Task: estimate the DFT (r2SCAN) result for In2AlGa5P6Bi2 (Pm).
Answer: formation energy from the elements -0.3 eV/atom

Task: estimate the MS1 result for Cr6GaP (Pm-3).
Answer: formation energy from the elements 0.0 eV/atom